Simulation summary

Q: What does r2SCAN+rVV10 give for VCoB3 (No. 63)?
A: The bulk modulus is 310 GPa.

Q: What does r2SCAN meta-GGA give for CaHf4N6 (No. 63)?
A: The bulk modulus is 196 GPa.

Task: estimate the r2SCAN+D4 result for ScSe3 (No. 63).
Answer: bulk modulus 57 GPa

Q: What does r2SCAN meta-GGA give for ThRh2In2 (No. 36)?
A: The bulk modulus is 113 GPa.

Task: estimate the r2SCAN+rVV10 result for CaRe2O8 (P-3m1).
Answer: bulk modulus 29 GPa

Q: What does r2SCAN meta-GGA give for KNaGa2O4 (I-4)?
A: The bulk modulus is 69 GPa.

Task: estimate the r2SCAN meta-GGA result for Ti16NiSi31 (C2).
Answer: bulk modulus 147 GPa

Task: estimate the r2SCAN+rVV10 result for ordered InSb0.5P0.5 (No. 122).
Answer: bulk modulus 57 GPa